Relaxed structures from a DFT study of the gas-phase reaction HfCl4 + B(OH)(OSiH3)2 → Hf(OB(OSiH3)2)Cl3 + HCl; second reactant: a molecular model of boron's hydroxyl, surface modeled: silica

They can include metastable forms and fragments. Learned potentials proposed many of the starting structures.

A free molecule (1 B, 3 Cl, 6 H, 1 Hf, 3 O and 2 Si atoms, singlet), relaxed in ωB97X-D3(BJ):
16
pbc="F F F"
Hf 0.285 -2.072 1.302
Cl 0.037 -1.168 3.451
Cl -1.605 -3.208 0.501
Cl 1.844 -3.78 1.615
O 1.27 -0.94 -0.023
B 0.379 0.061 -0.233
O -0.784 -0.133 0.543
Si -2.22 0.726 0.69
H -2.88 0.764 -0.633
H -3.025 -0.019 1.679
H -1.902 2.091 1.163
O 0.49 1.131 -1.046
Si 1.768 1.54 -2.041
H 1.376 2.801 -2.709
H 2.986 1.74 -1.222
H 1.981 0.465 -3.038
